GeSiTe3 in #14 by an optimally tuned hybrid (PBE-based) => tuned short-range Fock exchange fraction α 34.4 %, quadratic spread of the Wannier function used to tune the functional 3.07 Å²
tetragonal silver gallium sulfide by an optimally tuned hybrid (PBE-based) => tuned short-range Fock exchange fraction α 27.4 %, quadratic spread of the Wannier function used to tune the functional 2.10 Å²